Compound & Space group & experiment & Method & Result \\
\hline
Na2O5Zr2 & C2/c & - & r2SCAN meta-GGA & total magnetic moment per atom 0.00 μ_B/atom \\
Co3Si & P63/mmc & - & r2SCAN meta-GGA & maximum local moment m_max 1.43 Bohr magnetons; saturation magnetization 1.09 T; magnitude of the spin polarization at the Fermi level 28 %; magnetic energy difference ΔE = E_other − EFM (lowest-energy other order) 15 meV per magnetic atom \\
Cs2LiS4V & Fddd & - & G0W0 with the Bethe-Salpeter equation (from r2SCAN) & G0W0-BSE energy of the first direct exciton 1.98 eV; binding energy Eb of the lowest singlet exciton (G₀W₀ bands) 1.43 eV \\
Ba2Cu2Se4Zn & Fddd & - & HSE06 hybrid DFT & computed bandgap 1.59 eV \\
InLuRh & Pnma & - & DFT (PBE) & crystal density 10.46 g/cm3; decomposition energy ΔEd (compound minus competing phases) -25 meV per atom; cohesive energy (E_coh) 4.78 eV atom⁻¹; N(EF) 0.47 per eV per atom \\
Co3Ta & R-3m & - & r2SCAN meta-GGA & formation energy from the elements -0.08 eV atom⁻¹ \\
CI2La3 & C2/m & - & r2SCAN+rVV10 & total magnetic moment per atom 0.00 μ_B/atom \\
rutile-type O2Ru & - & formation enthalpy -72 kcal/mol (298 K) & r2SCAN meta-GGA & formation energy from the elements -1.19 eV atom⁻¹ \\
inverse spinel Mg2O4Ti & Imma & - & r2SCAN+U & cell volume per atom 10.7 Å^3/atom \\
F12Hg3Na2 & C2/m & - & r2SCAN meta-GGA & formation energy from the elements -1.60 eV atom⁻¹ \\
Sr3BiBO3 & P63/mmc & - & DFT (PBE) & formation energy from the elements -2.29 eV atom⁻¹ \\
FeNbO3 & Pnma & - & r2SCAN+U & crystal density 5.87 g/cm3; decomposition energy ΔEd (compound minus competing phases) 204 meV per atom; N(EF) 0.13 per eV per atom \\